1. Ca₃Hf₂O₇ (Ruddlesden-Popper), (001) film at +2% biaxial strain, space group Cmc21, the ideal Ruddlesden-Popper cell's axes a ≤ b: r2SCAN+rVV10 (remark: not checked against measurements) unit-cell dimension a 4.083 Å, lattice constant b 4.083 Å, cell length c 19.440 Å, cell volume per formula unit 162.04 Å^3, average bond angle at the anions bridging octahedra 148.6 deg
2. anatase TiO2 with 1 Zn for Ti and 1 O vacancy in 8 formula units, lowest arrangement found, stress-free, space group Cm, the ideal anatase cell's axes a ≤ b: GGA-PBEsol (remark: not checked against measurements) unit-cell dimension a 3.694 Å, lattice constant b 3.882 Å, cell length c 9.941 Å, cell volume per formula unit 35.63 Å^3, maximum absolute deviation of the lattice angles α, β, γ from 90° 1.3 deg
3. wurtzite GaN doped with 16.7% Y on the cation sites, (0001) layer biaxially strained by +1%, one Ga₄₀Y₈N₄₈ quasirandom cell, no configurational averaging: r²SCAN (remark: not checked against measurements) a-axis length 3.325 Å, c-axis length 5.217 Å
4. In-substituted Al₀.₇₅Sc₀.₂₅N in the zinc blende structure, with an In cation site fraction of 4.17%, zero external stress, random alloy modelled by one Al₃₄Sc₁₂In₂N₄₈ SQS: r2SCAN+rVV10 (remark: not checked against measurements) a-axis length 4.514 Å
5. wurtzite AlN with Zn on 25% of the cation sites and Mo on 8.33% of the cation sites, stress-free, one quasi-random Al32Zn12Mo4N48 cell: HSE (remark: not checked against measurements) a-axis length 3.178 Å, c-axis length 5.078 Å
6. zinc blende AlN with B on 16.7% of the cation sites and Y on 16.7% of the cation sites, stress-free, one quasi-random Al32B8Y8N48 cell: r²SCAN (remark: not checked against measurements) a-axis length 4.428 Å
7. HfO₂ (polar orthorhombic, No. 29) doped with Si and Ce on 6.25% and 6.25% of the cation sites respectively, zero external stress, random alloy modelled by one Hf₂₈Si₂Ce₂O₆₄ SQS: DFT-LDA (remark: not checked against measurements) a-axis length 5.219 Å, b 4.998 Å, c-axis length 5.006 Å
8. polar orthorhombic (Pca21) HfO₂ with 12.5% Ce on the cation sites, the dopants clustered on neighbouring sites, variable-cell relaxation to zero stress, Hf₂₈Ce₄O₆₄ supercell: HSE (remark: not checked against measurements) a-axis length 5.283 Å, b 5.086 Å, c-axis length 5.117 Å
9. (Mg, Ti)-codoped GaN in the rocksalt structure (25% and 25% of cation sites, respectively), zero external stress, random alloy modelled by one Ga₂₄Mg₁₂Ti₁₂N₄₈ SQS: r2SCAN+rVV10 (remark: not checked against measurements) a-axis length 4.247 Å
10. perovskite-phase CaTiO₃ with Zr occupying 7 of the Ti sites in 8 formula units, single SQS cell, stress σ = 0, SG P1̄, pseudocubic setting with a ≤ b ≤ c: DFT-LDA (remark: not checked against measurements) unit-cell dimension a 3.925 Å, lattice constant b 3.936 Å, cell length c 3.937 Å, cell volume per formula unit 60.79 Å^3, average bond angle at the anions bridging octahedra 144.9 deg, maximum absolute deviation of the lattice angles α, β, γ from 90° 2.1 deg
11. Pca2₁ ZrO₂ with 6.25% Nd on cation sites, compensated by vacancies on 1.56% of O sites, (001) layer biaxially strained by +2%, one Zr₃₀Nd₂O₆₃ quasirandom cell, no configurational averaging: r²SCAN (remark: not checked against measurements) a-axis length 5.417 Å, b 5.198 Å, c-axis length 5.081 Å
12. rutile phase of TiO₂, (110) film strained 50% of the way to the lattice of RuO2, space group Cmm2, the ideal rutile cell's axes a ≤ b: GGA-PBEsol (remark: not checked against measurements) unit-cell dimension a 4.547 Å, lattice constant b 4.547 Å, cell length c 3.016 Å, cell volume per formula unit 31.18 Å^3, maximum absolute deviation of the lattice angles α, β, γ from 90° 0.4 deg